Calculated properties

PET-OMAD-S (machine-learned potential) run on Cu2AlBSe4 (I-4) finished: Hill-averaged shear modulus G_H = 33.68 GPa, Hill-averaged Young's modulus = 88.79 GPa, C11 = 110.6 GPa, C12 = 64.16 GPa, C13 = 68.03 GPa, C33 = 111.0 GPa
PET-OMAD-S (machine-learned potential) run on LiZrPdAl intermetallic (F-43m) finished: Hill-averaged shear modulus G_H = 52.82 GPa, Hill-averaged Young's modulus = 137.2 GPa, C11 = 155.5 GPa, C12 = 92.28 GPa, C44 = 74.52 GPa, Poisson's ratio from the Hill-averaged bulk and shear moduli = 0.298
PET-MAD-S 1.6 (machine-learned potential) run on Cs2HgPbCl6 (cesium mercury lead chloride) (Fm-3m) finished: Hill-averaged shear modulus G_H = 9.52 GPa, Hill-averaged Young's modulus = 25.66 GPa, C11 = 43.68 GPa, C12 = 20.24 GPa, C44 = 8.28 GPa, Poisson's ratio from the Hill-averaged bulk and shear moduli = 0.347
PET-OMAD-S (machine-learned potential) run on PdB (P-3m1) finished: Hill-averaged shear modulus G_H = 77.27 GPa, Hill-averaged Young's modulus = 202.7 GPa, C11 = 307.4 GPa, C12 = 88.04 GPa, C13 = 145.1 GPa, C33 = 243.3 GPa